DFT results

r2SCAN gives Rb2AcYTeS3 (Pm, no. 6) a mh* (harmonic average over directions) of 0.585 m0, a highest zone-center phonon frequency of the computed cell of 243.8 1/cm and a ΔH_mix relative to Rb2AcYTe4 (P2/m) and Rb2AcYS4 (P2/m) of 17.86 meV per atom.
PET-OMat-S (machine-learned potential) predicts that CrHfAs2 (P-3m1, no. 164) has an isotropic shear modulus μ (Hill approximation) of 66.49 GPa, an E_VRH of 164.2 GPa, a c11 of 159.7 GPa, a c12 of 58.35 GPa, a c13 of 80.91 GPa and a c33 of 173.2 GPa.
PET-MAD-S 1.6+D3(BJ) (machine-learned potential) predicts that SrN3F (P21/m) has an isotropic shear modulus μ (Hill approximation) of 19.38 GPa, an E_VRH of 49.38 GPa, a polycrystalline Poisson's ratio ν (Hill average) of 0.274, a longitudinal wave speed cL in a polycrystal of 4.246 km s⁻¹, a vt (polycrystal) of 2.368 km s⁻¹ and a θD^el of 323.5 K.
r2SCAN predicts that bixbyite aluminum oxide (Ia-3, no. 206) has a ΔEf of -3.3 eV/atom. In the lab, Al2O3 (α, R-3c) shows a formation enthalpy of -1675.7 kJ/mol, or -3.4735 eV/atom.